Calculations on the etch step (*N)2SiCl2 + HF(g) → (*N)SiCl2F + *NH (HF breaking the Si-N back bond; once the site has reacted with 1 HCl; the site also has a dative bond to *NH2) on (0001)-oriented β-Si3N4 capped with Cl and NH at respective areal densities of 6.0 and 6.0 per nm² (1.50 nm² surface cell) with transition-state theory on HSE06-D3(BJ)//r2SCAN+rVV10 with a ωB97M-V cluster correction (remark: r2SCAN+rVV10 missed its lab check on barriers; a barrierless path may exist; includes the relief of any strain from the step before) yield a base-10 logarithm of the reaction rate in s⁻¹ per unoccupied site, starting from the gaseous reactant at 1 Torr and 25 °C of -8.4, a base-10 logarithm of the reaction rate in s⁻¹ per unoccupied site, starting from the gaseous reactant at 1 Torr and 250 °C of -3.9 and a base-10 logarithm of the reaction rate in s⁻¹ per unoccupied site, starting from the gaseous reactant at 1 Torr and 600 °C of -1.4.
With transition-state theory on HSE06-D3(BJ)//r2SCAN+rVV10 with a ωB97M-V cluster correction, we obtain for the etch step (*Ge)SiI3 + HF(g) → *GeH + SiI3F(g) (HF breaking the last Si-Ge back bond) on Ge(111), with one H on each top Ge atom (1.25 nm² cell) (remark: r2SCAN+rVV10 missed its lab check on barriers; a lower path may exist) a base-10 logarithm of the reaction rate in s⁻¹ per unoccupied site, starting from the gaseous reactant at 1 Torr and 25 °C of -29.2, a base-10 logarithm of the reaction rate in s⁻¹ per unoccupied site, starting from the gaseous reactant at 1 Torr and 250 °C of -15.4, a base-10 logarithm of the reaction rate in s⁻¹ per unoccupied site, starting from the gaseous reactant at 1 Torr and 600 °C of -8.0, a decadic logarithm of the barrier-crossing rate constant in s⁻¹ from the adsorbed state at 25 °C of -23.1 and a decadic logarithm of the barrier-crossing rate constant in s⁻¹ from the adsorbed state at 250 °C of -8.3.
With transition-state theory on RPBE//r2SCAN+rVV10, we obtain for the reaction O-Si(SiCl3)Cl2* + NH3 → O-SiCl2(NH2)* + SiHCl3 (co-reactant's ligand exchange; following O-H* + Si2Cl6 → O-Si(SiCl3)Cl2* + HCl; the grafted Si is bonded to one O of the surface; SiCl3 = trichlorosilyl) on α-cristobalite SiO2(101) with 4.9 single silanols per nm² (1.63 nm² cell) (remark: r2SCAN+rVV10 missed its lab check on barriers) a base-10 logarithm of the forward reaction rate (s⁻¹ per vacant site) for the gaseous reactant at 1 Torr and 100 °C of -13.1, a base-10 logarithm of the forward reaction rate (s⁻¹ per vacant site) for the gaseous reactant at 1 Torr and 200 °C of -10.1, a base-10 logarithm of the forward reaction rate (s⁻¹ per vacant site) for the gaseous reactant at 1 Torr and 300 °C of -8.1 and a base-10 logarithm of the forward reaction rate (s⁻¹ per vacant site) for the gaseous reactant at 1 Torr and 400 °C of -6.7.
With transition-state theory on HSE06-D3(BJ)//r2SCAN+rVV10, we obtain for the etch step (*Si)2(*SiCl)GeCl + HCl(g) → (*Si)(*SiCl)GeCl2 + *SiH (HCl breaking the Ge-Si back bond) on Cl-terminated Si0.5Ge0.5(100)-(2×1) with one Cl per dimer atom (central Ge with r(Ge–Cl) = 2.16 Å and r(Ge–Si) = 2.40, 2.41, 2.46 Å before reaction, scissile bond 2.41 Å, A_cell = 1.22 nm²) (remark: r2SCAN+rVV10 missed its lab check on barriers; a lower path may exist; one random arrangement of the alloy) a base-10 logarithm of the reaction rate in s⁻¹ per unoccupied site, starting from the gaseous reactant at 1 Torr and 25 °C of -27.8, a base-10 logarithm of the reaction rate in s⁻¹ per unoccupied site, starting from the gaseous reactant at 1 Torr and 250 °C of -14.6, a base-10 logarithm of the reaction rate in s⁻¹ per unoccupied site, starting from the gaseous reactant at 1 Torr and 600 °C of -7.4, a decadic logarithm of the barrier-crossing rate constant in s⁻¹ from the adsorbed state at 25 °C of -21.6 and a decadic logarithm of the barrier-crossing rate constant in s⁻¹ from the adsorbed state at 250 °C of -7.5.
With transition-state theory on HSE06-D3(BJ)//r2SCAN+rVV10 with a ωB97M-V cluster correction, we obtain for the etch step Cl2(g) → Cl (held as an anion, near the surface but with no covalent bond to it) + Cl (on the site's own Si and its neighbour Si), with the surface's Si-Si (the named bond) parted (the first reaction of Cl2 near the Si-Si dimer bond of (*Si)2(*SiCl)SiCl; biaxially strained by -2%) on chlorine-passivated Si(100)-2×1 surface with one chlorine atom on each dimer atom (1.14 nm² surface cell) (remark: r2SCAN+rVV10 missed its lab check on barriers; another bond may react more easily) a base-10 logarithm of the reaction rate in s⁻¹ per unoccupied site, starting from the gaseous reactant at 1 Torr and 25 °C of -14.5, a base-10 logarithm of the reaction rate in s⁻¹ per unoccupied site, starting from the gaseous reactant at 1 Torr and 250 °C of -7.2, a base-10 logarithm of the reaction rate in s⁻¹ per unoccupied site, starting from the gaseous reactant at 1 Torr and 600 °C of -3.2, a decadic logarithm of the barrier-crossing rate constant in s⁻¹ from the adsorbed state at 25 °C of -7.1 and a decadic logarithm of the barrier-crossing rate constant in s⁻¹ from the adsorbed state at 250 °C of 0.9.
With transition-state theory on RPBE//r2SCAN+rVV10, we obtain for the reaction O-AlMe(OiPr)* + H2O → O-Al(OH)(OiPr)* + CH4 (co-reactant's ligand exchange; following O-H* + AlMe2(OiPr) → O-AlMe(OiPr)* + CH4; the grafted Al is bonded to two O of the surface) on hydroxylated monoclinic-phase ZrO2(-111) at 4.5 bridging OH per nm² (1.33 nm² supercell) (remark: r2SCAN+rVV10 missed its lab check on barriers; a higher saddle may lie on the way; the barrier may be largely the molecule's release from another site) a base-10 logarithm of the forward reaction rate (s⁻¹ per vacant site) for the gaseous reactant at 1 Torr and 300 °C of -6.0, a base-10 logarithm of the forward reaction rate (s⁻¹ per vacant site) for the gaseous reactant at 1 Torr and 400 °C of -4.9, a decadic logarithm of the unimolecular rate constant (s⁻¹) for reaction of the adsorbed complex at 100 °C of -6.7, a decadic logarithm of the unimolecular rate constant (s⁻¹) for reaction of the adsorbed complex at 200 °C of -2.6, a decadic logarithm of the unimolecular rate constant (s⁻¹) for reaction of the adsorbed complex at 300 °C of 0.0 and a decadic logarithm of the unimolecular rate constant (s⁻¹) for reaction of the adsorbed complex at 400 °C of 1.9.
With transition-state theory on rev-vdW-DF2//r2SCAN+rVV10, we obtain for the reaction O-AlEt2* + O3 → O-AlEt(CH2CH2-OOOH)* (oxidant's insertion; following O-H* + AlEt3 → O-AlEt2* + C2H6; the grafted Al is bonded to one O and one OH of the surface) on hydroxylated α-Al2O3(0001) with 15.3 bridging OH/nm² (1.37 nm² surface cell) (remark: not checked against measurements; a barrierless path may exist; a lower path may exist; one determinant describes ozone poorly) a log₁₀ of the rate of crossing the barrier from the gas, per free site, in s⁻¹, at p = 1 Torr and T = 400 °C of 4.8.
Calculations on the reaction GaCH3(g) + H* → GaH(CH3)* (insertion in a surface bond) at a surface Sn atom next to Ge on H/Ge(001)-(2×1) (2.56 nm² surface cell) with transition-state theory on RPBE//r2SCAN+rVV10 (remark: not checked against measurements) yield a log₁₀ of the rate of crossing the barrier from the gas, per free site, in s⁻¹, at p = 1 Torr and T = 300 °C of -1.1, a log₁₀ of the rate of crossing the barrier from the gas, per free site, in s⁻¹, at p = 1 Torr and T = 400 °C of -0.6 and a log₁₀ of the rate of crossing the barrier from the gas, per free site, in s⁻¹, at p = 1 Torr and T = 500 °C of -0.2.
With transition-state theory on RPBE//r2SCAN+rVV10, we obtain for the reaction H2S(g) → SH* + H* (dissociative adsorption; SH goes to the In atom and H to the P atom) at two bonded surface atoms (bare In and bare P) on clean InP(111)A-2×2 (1.80 nm² cell) (remark: r2SCAN+rVV10 missed its lab check on barriers) a log₁₀ of the rate of crossing the barrier from the gas, per free site, in s⁻¹, at p = 1 Torr and T = 400 °C of -0.6, a log₁₀ of the rate of crossing the barrier from the gas, per free site, in s⁻¹, at p = 1 Torr and T = 550 °C of 0.1 and a log₁₀ of the rate of crossing the barrier from the gas, per free site, in s⁻¹, at p = 1 Torr and T = 700 °C of 0.5.
Calculations on the reaction Si2H6(g) → SiH3* + SiH3* (dissociative adsorption; SiH3 goes to the Ga atom and SiH3 to the As atom) at two bonded surface atoms (bare Ga and bare As) on adsorbate-free GaAs(110) (1.35 nm² surface cell) with transition-state theory on ωB97M-V//r2SCAN+rVV10 (remark: r2SCAN+rVV10 missed its lab check on barriers) yield a log₁₀ of the rate of crossing the barrier from the gas, per free site, in s⁻¹, at p = 1 Torr and T = 400 °C of -5.3, a log₁₀ of the rate of crossing the barrier from the gas, per free site, in s⁻¹, at p = 1 Torr and T = 550 °C of -4.0, a log₁₀ of the rate of crossing the barrier from the gas, per free site, in s⁻¹, at p = 1 Torr and T = 700 °C of -3.0, a log k (base 10, s⁻¹) referenced to the adsorbed state, T = 400 °C of 1.8, a log k (base 10, s⁻¹) referenced to the adsorbed state, T = 550 °C of 3.6 and a log k (base 10, s⁻¹) referenced to the adsorbed state, T = 700 °C of 4.9.
Calculations on the reaction NH2* + MeOH → OMe* + NH3 (surface group's replacement) on (NH2 + H)/GaN(10-10) at a coverage of one NH2 on each surface Ga and one H on each surface N (0.99 nm² supercell) with transition-state theory on rev-vdW-DF2//r2SCAN+rVV10 (remark: not checked against measurements) yield a base-10 logarithm of the forward reaction rate (s⁻¹ per vacant site) for the gaseous reactant at 1 Torr and 100 °C of -4.6, a base-10 logarithm of the forward reaction rate (s⁻¹ per vacant site) for the gaseous reactant at 1 Torr and 200 °C of -3.4, a base-10 logarithm of the forward reaction rate (s⁻¹ per vacant site) for the gaseous reactant at 1 Torr and 300 °C of -2.6, a base-10 logarithm of the forward reaction rate (s⁻¹ per vacant site) for the gaseous reactant at 1 Torr and 400 °C of -2.1, a decadic logarithm of the unimolecular rate constant (s⁻¹) for reaction of the adsorbed complex at 100 °C of -1.5 and a decadic logarithm of the unimolecular rate constant (s⁻¹) for reaction of the adsorbed complex at 200 °C of 1.3.